Computed values

Within r2SCAN on HSE06 geometries, the complex formed by Al on the Hf site and interstitial Cu in monoclinic HfO2 (charge +1, spin 1/2, about C1 symmetry, nucleus: O with 1 Cu at 1.92 Å and 3 Hf at 2.12 to 2.18 Å, 1.92 Å from the atom with the most spin) (remark: in a test radical the isotropic part was over 25% off the all-electron value) is found to have an isotropic ¹⁷O hyperfine coupling a of -31.4 MHz and an axial ¹⁷O hyperfine coupling b (A∥ = a + 2b) of -15.7 MHz.

Within r2SCAN on HSE06 geometries, Tc on the Al site in α-Al2O3 (charge +2, spin 1, about C1 symmetry, nucleus: O with 3 Al at 1.91 to 2.07 Å and 1 Tc at 1.99 Å, 1.99 Å from the atom with the most spin) (remark: in a test radical the isotropic part was over 25% off the all-electron value) is found to have an isotropic ¹⁷O hyperfine coupling a of -3.40 MHz and an axial ¹⁷O hyperfine coupling b (A∥ = a + 2b) of -3.44 MHz.

Within DD-PBE0 on HSE06 geometries, the complex formed by Sr on the Zr site and Ta on the Zr site in baddeleyite (ZrO2) (charge 0, spin 1/2, about C1 symmetry, nucleus: O with 2 Zr at 2.04 to 2.10 Å, 1 O at 2.09 Å and 1 Sr at 2.38 Å, with the most spin) (remark: this charge is never the stable one) is found to have an isotropic ¹⁷O hyperfine coupling a of -51.7 MHz, an axial ¹⁷O hyperfine coupling b (A∥ = a + 2b) of -86.7 MHz, a quadrupole coupling eQVzz/h of ¹⁷O of -8.60 MHz and a net spin on the atom (in its Voronoi cell) of 0.535 electrons.